formula, symmetry, case, functional, remark, result
BaSr2ZrAl2O9, "P-3m1, no. 164", +1% (0001) biaxial strain, DFT-PBEsol, -, density of states within about 0.4 eV of the Fermi energy 0.635 states/eV per atom; energy difference ΔE with respect to the unstrained lattice 2.195 meV atom⁻¹; half-trace of the in-plane stress tensor (compression negative) 2.836 GPa
ordered In0.4Ga0.6Sb, "R3m, no. 160", -, hybrid DFT (HSE06), -, mean atomic volume 31.4 Å³/atom
RbZn2BO3Cl2, R32, -, SevenNet-0 (machine-learned potential), -, Hill shear modulus 10.51 GPa; Young's modulus E in the Hill approximation 27.59 GPa; C11 77.67 GPa; C12 33.54 GPa; C13 15.16 GPa; C33 15.93 GPa
barium platinate (BaPtO3), "Cmcm, no. 63", -, hybrid DFT (HSE06), -, mean atomic volume 13.5 Å³/atom
Sr2Zn2In2Cd3Ga, "C2, no. 5", -, PET-OMat-S (machine-learned potential), doubtful: it relaxed to a cell whose proportions differ from the given one's by over 8%, compression modulus 40 GPa
YRuZnSi2, I-4m2, -, DFT (r2SCAN), -, "density of states within about 0.2 eV of the Fermi energy 0.642 states/eV per atom; directionally averaged bare plasma frequency 3.757 eV; ab-plane unscreened plasma frequency 3.490 eV; intraband plasma frequency ωp (E ∥ c) 4.241 eV; product of resistivity and electron mean free path, averaged over directions 13.51 10⁻¹⁶ Ω m²; basal-plane ρλ 14.42 10⁻¹⁶ Ω m²"
Mg2Hf3Cu, "P4/mmm, no. 123", -, DFT (LDA), doubtful: it includes the strain energy of another functional's geometry, formation enthalpy 0.12 eV/atom
ScZnRhO4, "Imma, no. 74", +0.75% (100) biaxial strain, hybrid DFT (HSE06), -, calculated E_gap 2.61 eV
ordered Cs0.5Rb1.5Te, "P-4m2, no. 115", -, DFT-PBEsol, -, frequency of the lowest Γ-point optical mode (negative values denote imaginary frequencies) 43.28 cm⁻¹; direction-averaged optical dielectric constant 3.558; isotropically averaged refractive index n(λ → ∞) 1.886
Rh2Ni3, Immm, "-1.5% biaxial strain in the (100) plane, other dimensions held", DFT (r2SCAN), without LO-TO splitting, highest phonon wavenumber at q = 0 (without LO–TO splitting) 264 cm⁻¹
TaPdS2, P-6m2, -, PET-OMat-S (machine-learned potential), -, Hill shear modulus 35.43 GPa; Young's modulus E in the Hill approximation 95.66 GPa; C11 128.6 GPa; C12 59.98 GPa; C13 82.54 GPa; C33 363.4 GPa
1T-HfSe2, P-3m1, +1.6% uniaxial strain along [1-100], rev-vdW-DF2, -, frequency of the lowest Γ-point optical mode (negative values denote imaginary frequencies) 88.15 cm⁻¹
ZrZnAg2, "I-4m2, no. 119", -, HSE12s, -, calculated E_gap 0.00 eV
Li2GeMoN4, "I-4, no. 82", -, DFT (LDA), -, average electron effective mass 0.57 mₑ
La4Pt, "P2/m, no. 10", -, DFT-PBEsol, -, mean atomic volume 33.0 Å³/atom
In2ScTi5Ag4, "I4/mmm, no. 139", -, DFT-PBEsol, -, density of states within about 0.4 eV of the Fermi energy 1.132 states/eV per atom; spin polarization near EF 6.62 %; Hill shear modulus 45.48 GPa; Young's modulus E in the Hill approximation 120.2 GPa; Γ-point frequency of the computational cell's topmost phonon branch 250.0 cm⁻¹; largest local magnetic moment (spin contribution) 0.895 μ_B